DFT results

crystal, case, method, remark, result
2H-tungsten diselenide, "complex of P replacing Se and the Se vacancy (PSe–VSe), 2H polytype, at the measured lattice, charge -1, atom: W with 1 P at 2.42 Å and 4 Se at 2.51 to 2.53 Å, 2.4 Å from the defect", DFT (r2SCAN), -, W Bader charge q (ground state) 0.89 e; Bader charge difference Δq of W (defective minus pristine crystal) -0.19 e
bare W(110) slab, "surface W atom (bonded to 10 W, and to O of the adsorbate; level with the adsorbate-free surface's top heavy atom; one of 2 alike) beside reacted MoOCl4 (split into Cl2Mo (on W), O (on W) and 2 × Cl (on W)), coverage 0.88 per nm²", r2SCAN on r2SCAN+rVV10 geometries, other products may be lower, "ground-state q_Bader(W) 0.32 e; Bader charge on core-ionised W, counting the hole's positive charge -0.23 e; range of initial-state W 4f7/2 core-level shifts among like atoms (max − min) 0.09 eV"